Within r2SCAN with HSE06 band edges, an O self-interstitial in ordered Mg0.75Zn0.25O [P-43m, no. 215] (remark: further charges may be stable) is found to have a unpaired electrons (charge +1) of 1, a unpaired electrons (charge 0) of 0.00 and a unpaired electrons (charge -2) of 0.00.
Ba on the Cs site in Cs3ZnH5 [I4/mcm, no. 140] (8h site at (0.18, 0.68, 0)) was studied in r2SCAN with HSE06 band edges (remark: further charges may be stable), where its unpaired electrons (charge +1) equals 0.00 and its unpaired electrons (charge 0) equals 1.
Within r2SCAN+rVV10 with HSE06 band edges, N on the P site in SrIn2P2 [P6_3/mmc, no. 194] is found to have a unpaired electrons (charge 0) of 0.00 and a unpaired electrons (charge -1) of 1.
Within r2SCAN+rVV10 with HSE06 band edges, a Mg-site vacancy in MgSnAsP [I2_12_12_1, no. 24] is found to have a unpaired electrons (charge +2) of 0.00, a unpaired electrons (charge +1) of 1, a unpaired electrons (charge 0) of 0.00 and a unpaired electrons (charge -2) of 0.00.